With HSE06, we obtain for PtSSe [P6$_3$mc, #186] a calculated band gap E$_g$ of 1.03 eV.

Calculations on N$_2$NaNb [R$\bar{3}$m, #166] with r2SCAN yield a crystal density of 5.02 g cm⁻³ and a cohesive energy per atom of 5.26 eV per atom.

Calculations on hydrogen in an interstitial position in LaMgNi$_4$ [F$\bar{4}$3m, #216] with r2SCAN yield a binding energy of a single interstitial H atom of 0.43 eV, a volume change on inserting one H atom of 4.5 Å3 and a net spin moment change of the simulation cell after inserting one hydrogen atom of -0.71 μ_B.

Calculations on niobium-doped MoS$_2$ containing 50 mol% WS$_2$, with a dopant concentration of 10^20.63 cm⁻³, after growth in 10^−3.5 bar of hydrogen at 900 °C and anion share 0.85 followed by annealing at 425 °C with our DFT code (r2SCAN) (remark: hydrogen from H2 or its compound with the anion, whichever gives it the lower chemical potential; in holes, at the solubility limit) yield a log10 of the maximum achievable doping in cm⁻³ of 20.76.

Calculations on a (113)-oriented surface of CaBe2Ge2-type Ge$_2$LaPt$_2$ with r2SCAN yield an E$_{surf}$ of 1.15 J m⁻².

With VASP (PBEsol), we obtain for GaAs with 2×10¹³ cm⁻³ Ge at +0.3% strain a dopant ionization energy of 24.5 meV, an rms radius r$_{rms}$ of 4.04 nm and a freezeout temperature of 35.2 K.

Calculations on F–Si–O–Si(CH2)(O)–NH2 dimers at +0.1% strain with r2SCAN ΔSCF with a full core hole yield a N 1s CLS of 0.62 eV and a 2p core-level shift (CLS) of the left silicon atom of 2.08 eV.

Calculations on Ag3ICl2 [Cmcm] with r2SCAN+rVV10 yield a crystal density of 6.15 g cm⁻³, a decomposition energy (negative if stable) of 15 meV atom⁻¹ and a cohesive energy per atom of 2.79 eV per atom.

Calculations on CdTe, doped with 10^16.75 cm⁻³ Li, grown at 1000 °C with anion share 0.2 with VASP (PBEsol with hybrid band edges) yield a log₁₀ of the valence-band hole concentration in cm⁻³ of 16.69, an E$_A$ − E$_V$ of 0.0498 eV, a common logarithm of the solubility per cubic centimeter of 21.42 and a chemical potential excess over saturation of -1.06 eV.

Calculations on a (103)-oriented surface of Ag$_2$Ge$_2$Sm [I4/mmm, #139] with RPBE yield a dissociative adsorption barrier of gas-phase H$_2$ (RPBE) of 0.66 eV, a final-state energy E$_{FS}$ for H$_2$ dissociation (adjacent fragments, RPBE) of 0.37 eV and a RPBE transition-state energy for H$_2$ dissociation of 0.66 eV.

Calculations on a (0001)-oriented surface of CsSe$_6$Ta$_3$ [P31m, #157] with PBE (remark: perhaps lowered by a distortion) yield an E$_{surf}$ of 0.19 J m⁻².

With PBE, we obtain for a surface of H$_2$N–Si–CH$_2$–Si–H dimers at an applied strain of +2% a strain and steric energy of 0.14 eV per dimer and an ionization energy (IE) of 3.92 eV.

With r2SCAN+rVV10, we obtain for SiTeTh [P4/nmm, #129] a magnetization M of 0.00 Bohr magnetons per atom.

Calculations on NaH [P63/mmc] with r2SCAN yield a crystal density of 1.44 g cm⁻³, a decomposition energy (negative if stable) of 23 meV atom⁻¹ and a cohesive energy per atom of 1.97 eV per atom. In the lab, NaH (Fm-3m) shows a cohesive energy of 1.98 eV per atom. In the lab, NaH (rock-salt, Fm-3m) shows a density of 1.4 g/cm³.

With HSE (33% exact exchange) defect calculations, we obtain for Mg-doped InP (10^18.4 cm⁻³) grown at 1000 °C with an anion share of 0.7 an E$_A$ − E$_V$ of 0.0331 eV.

With HSE06+D3, we obtain for mercuric chloride [P$\bar{3}$m1, #164] a calculated smallest direct gap of 3.52 eV, a crystal density of 6.03 g cm⁻³ and a decomposition energy (negative if stable) of 46 meV atom⁻¹. Experimentally, HgCl2 (Pnma) has a band gap of 4.4 eV and a density of 5.44 g/cm³ (293 to 298 K).

Calculations on BaLa$_3$Ni$_6$Pr$_2$ [P2$_1$/m, #11] (pair: Ba La) with a learned potential, in random cells that it relaxed and DFT didn't yield an ordering energy ΔE$_{ord}$ from a machine-learned interatomic potential, in cells optimised with that potential and not with DFT of 12 meV atom⁻¹.

With r2SCAN, we obtain for GeO$_6$Pr$_2$Zn [R$\bar{3}$, #148] (remark: 4f levels left out) a calculated band gap E$_g$ of 4.13 eV.

Calculations on Al4Te3S3 [Cm] with r2SCAN+rVV10 yield a crystal density of 3.54 g cm⁻³, a decomposition energy (negative if stable) of 16 meV atom⁻¹ and a cohesive energy per atom of 4.04 eV per atom.

Calculations on ZrCuSn2 [P4/nmm] with PBEsol yield a ΔH$_f$ of -0.38 eV per atom.

Calculations on SrLaNi4 [F-43m] with r2SCAN+rVV10 yield a magnetization M of 0.00 Bohr magnetons per atom.

Calculations on Cs$_2$I$_4$Yb [Cmce, #64] (spin-paired calculation) with r2SCAN+rVV10 yield a crystal density of 4.53 g cm⁻³ and a cohesive energy per atom of 3.14 eV per atom.

Calculations on Ge$_2$InLa$_2$Pt$_2$Sn [Amm2, #38] with r2SCAN yield a ΔH$_f$ of -0.99 eV per atom.

With band alignment in G0W0 (on r2SCAN's bands), we obtain for a (010)-oriented surface of BiGaS$_3$ [Ama2, #40] a G0W0 ionization potential of 7.18 eV and an electron affinity χ of the lowest-energy surface from G_0W_0 of 4.55 eV.